Q: What does a thermal average over PBEsol's bands (fitted to HSE06's, with spin-orbit coupling) give for marcasite-type ruthenium ditelluride [Pnnm] (carriers: electrons)?
A: The electrons' conductivity mass on HSE06's bands is 0.918 mₑ.

Q: What does a thermal average over PBEsol's bands (fitted to HSE06's) give for In3GaO6 [R3] (carriers: electrons)?
A: The electrons' conductivity mass on HSE06's bands is 0.223 mₑ.